At the r2SCAN meta-GGA level, Sc2SbP (P63/mmc) shows a quadrupole coupling size (Sb) of 68.5 MHz, a highest NQR line (Sb) of 20.6 MHz, a field gradient Vzz (P) of 0.07 ×10²¹ V/m² and a field gradient's asymmetry (P) of 0.00.
At the r2SCAN meta-GGA level, rhombohedral K3Sc3HfS8 (R-3m, No. 166) shows a mean Bader charge (K) of 0.82 e, a mean Bader charge (Sc) of 1.89 e, a mean Bader charge (Hf) of 2.28 e and a mean Bader charge (S) of -1.30 e.
At the r2SCAN meta-GGA level, rhombohedral K4Au3I (R-3m, No. 166) shows a volume of 33.0 Å³ per atom.
According to r²SCAN+rVV10 shifted to the HSE06 gap, monoclinic CsCdPdBr6 (C2, No. 5) has a refractive index at long wavelengths of 2.02, an electronic permittivity of 4.09, a refractive index at 589 nm of 2.24, a birefringence at long wavelengths of 0.102, a birefringence at 589 nm of 0.118 and an onset of direct absorption at 1 per μm of 1.65 eV.
At the r²SCAN+U level, Sr4MnFe3O12 (Im-3m) shows a site moments (Mn) of 2.89 μB and a site moments (Fe) of 3.48 μB.
At the r²SCAN+U level, monoclinic LiY2CrO6 (P21/c, No. 14) shows an electron mass (along b) of 1.8 m_e, an electron mass (along c) of 6.2 m_e and an electron mass (normal to the bc plane) of 24 m_e.
At the r²SCAN shifted to the HSE06 gap level, rhombohedral BiCu3Se3 (R-3, No. 148) shows a refractive index at long wavelengths of 4.10, an electronic permittivity of 16.8, a refractive index at 589 nm of 4.89, a birefringence at long wavelengths of 0.143, a birefringence at 589 nm of 0.470 and an onset of direct absorption at 1 per μm of 1.42 eV.
According to r²SCAN with spin–orbit coupling, monoclinic La2AgPtO6 (C2/m, No. 12) has an orbital moments (spins along [0 1 −0.03], Ag) of 0.018 μB and an orbital moments (spins along [−0.50 0.03 1], Ag) of 0.039 μB.
At the r2SCAN meta-GGA level, hexagonal MnCoGe (P-62m, No. 189) shows a states at the Fermi level per eV per atom of its element (Mn 3d) of 0.24, a states at the Fermi level per eV per atom of its element (Co 3d) of 0.21, a states at the Fermi level per eV per atom of its element (Ge 4s) of 0.049 and a states at the Fermi level per eV per atom of its element (Ge 4p) of 0.24.
At the HSE06 hybrid DFT level, Sm2Te5 (Cmcm) (remark: 4f levels left out) shows a calculated band gap of 0.00 eV.
At the r2SCAN meta-GGA level, triclinic KTaSiS5 (P-1, No. 2) shows a nearest neighbours (Si–S) of 2.10 Å, a nearest neighbours (Ta–S) of 2.30 Å and a nearest neighbours (K–S) of 3.33 Å.
According to r2SCAN meta-GGA, monoclinic Eu2AmTaO6 (P21/c, No. 14) has an effective density of valence states at 300 K of 1e+21 per cm³ and a distance to the next valence band of its spin of 0.00 eV.
According to r²SCAN shifted to the HSE06 gap, monoclinic Li2Cu2NpSe4 (C2/m, No. 12) has a refractive index at 589 nm (nearly perpendicular to the ab plane) of 2.95, a refractive index at 589 nm (along b) of 3.17 and a refractive index at 589 nm (at 4° from a) of 3.79.
At the r2SCAN meta-GGA level, hexagonal Sc10Si3As3 (P-62m, No. 189) shows a states at the Fermi level of 0.63 per eV per atom.
At the r2SCAN meta-GGA level, Nb3Mn2Co7 (R-3m) shows a magnetisation of 1.11 T and a spin polarisation at Fermi level of -13 %.
At the r2SCAN meta-GGA level, Y3Rh2IrSn3 (P-62m) shows a colour CIELAB (L*) of 74, a colour CIELAB (a*) of -1, a colour CIELAB (b*) of -1 and a colour CIELAB (C*) of 2.
According to r2SCAN meta-GGA, tetragonal MoNiRu2 (P4/mmm, No. 123) has a quadrupole coupling size (Ni) of 1.00 MHz, a highest NQR line (Ni) of 0.501 MHz, a field gradient Vzz (Ru) of 3.96 ×10²¹ V/m², a field gradient's asymmetry (Ru) of 0.03, a quadrupole coupling size (Ru) of 44.1 MHz and a highest NQR line (Ru) of 13.2 MHz.
At the r2SCAN meta-GGA level, ScMgFe4 (F-43m) shows a states at the Fermi level of 0.66 per eV per atom.
At the r2SCAN meta-GGA level, the 151Eu Mössbauer spectrum of cubic EuNi2 (Fd-3m, No. 227) shows an isomer shift against EuF3 (Eu) of -2.5 mm/s and a quadrupole coupling (Eu) of 0.00 mm/s.
At the r2SCAN meta-GGA level, orthorhombic LaNi2Ga5 (Immm, No. 71) shows a colour CIELAB (L*) of 79, a colour CIELAB (a*) of 1, a colour CIELAB (b*) of 5 and a colour CIELAB (C*) of 5.
According to r²SCAN+rVV10, Fr2LiSmI6 (Fm-3m) (remark: 4f levels left out) has a calculated least direct gap of 3.36 eV, a calculated band gap with spin-orbit coupling of 3.11 eV and a calculated least direct gap with spin-orbit coupling of 3.11 eV.
According to r2SCAN meta-GGA, tetragonal BiGaO2S (P4mm, No. 99) has an energy of formation of -1.34 eV per atom.
At the r²SCAN+rVV10 level, K3ZrSe3 (C2/m) shows a mean Bader charge (K) of 0.81 e, a mean Bader charge (Zr) of 1.60 e and a mean Bader charge (Se) of -1.34 e.
At the r2SCAN meta-GGA level, monoclinic Hf6CP2 (P21/c, No. 14) shows a mean Bader charge (Hf) of 1.07 e, a mean Bader charge (C) of -2.19 e and a mean Bader charge (P) of -2.10 e.